Computed values

[DFT (r2SCAN)] Sc3HfN4 (Cmmm), interstitial Mg: binding energy of one added Mg atom = -7.08 eV, voltage for one added Mg atom = -3.54 V, volume that one added Mg atom takes up = 15.3 Å³, change of the cell's net moment with one Mg atom added = 0.00 μB